DFT results

compound	symmetry	case	theory	result
rhombohedral Y3Bi2I2	#166	-	r2SCAN+D4	crystallographic density Dx 6.44 g/cm^3; signed distance to the hull of all other phases (positive above) -8 meV/atom; Fermi-level density of states 0.22 per eV per atom
orthorhombic Mg9In14GeS32	#35	neutral indium vacancy, indium-rich environment	r2SCAN	defect formation enthalpy ΔHf 4.81 eV
triclinic Ta14S29	#1	-	r2SCAN+rVV10	V/N 19.8 Å³ per atom
YAP (yttrium orthoaluminate)	-	copper interstitial	r2SCAN, against HSE06's band edges	donor level below the CBM 1.59 eV; defect acceptor level above the valence band edge 6.11 eV; distance of the deepest charge transition level from the closer band edge 1.97 eV
trigonal Ni3IrPt2	#156	-	r2SCAN	largest atom-resolved magnetic moment 1.04 μB; μ0M 0.00 T; Fermi-level spin polarization magnitude 0.00 %; lowest energy among non-FM spin configurations, referenced to FM -8 meV per magnetic atom
monoclinic Ba4(CN2)2N	#12	-	r2SCAN+rVV10	net spin moment 0.00 μB/atom
monoclinic Li8Hf7N12	#12	-	LDA	crystallographic density Dx 8.98 g/cm^3; signed distance to the hull of all other phases (positive above) 21 meV/atom
cubic Ti2WAl (331)	#225	-	r2SCAN	work function 4.24 eV
tetragonal AgIn3P2Te2	#115	-	HSE06+D3	formation energy per atom -0.27 eV/atom
rhombohedral PtTe6 (11-20)	#148	-	r2SCAN+rVV10	γ_surf 0.34 J/m^2
monoclinic CdZn2I5	#12	neutral cadmium vacancy, cadmium-rich environment	r2SCAN+rVV10	defect formation enthalpy ΔHf 0.96 eV
tetragonal Al2SbAs	#122	-	HSE06+D3	V/N 24.9 Å³ per atom